Na$_{2}$Ti$_{3}$O$_{7}$ (P2$_{1}$/m), T/K = 300 by r²SCAN → median speed (heat carriers along the best direction) 2.4 km/s, median lifetime (heat carriers along the best direction) 0.54 ps
orthorhombic BaCu$_{2}$Se$_{2}$ by r²SCAN → band gap's slope at 300 K (by thermal expansion) -0.18 meV/K, band gap's zero point shift (by thermal expansion) -15 meV, band gap's shift at 300 K (by thermal expansion) -55 meV
C8H10K2N2Zn (C2/c) by r2SCAN+rVV10 → mean phonon frequency (K) 120 cm-1, mean phonon frequency (Zn) 170 cm-1, mean phonon frequency (C) 610 cm-1, mean phonon frequency (N) 437 cm-1, mean phonon frequency (H) 1565 cm-1
RbH$_{2}$PO$_{2}$ (Pnma), electrons in the conduction band by HSE06 + spin-orbit coupling → highest power factor over relaxation time (300 K) 11 ×10¹⁰ W/(m K² s), highest power factor over relaxation time (600 K) 29 ×10¹⁰ W/(m K² s), highest power factor over relaxation time (900 K) 47 ×10¹⁰ W/(m K² s)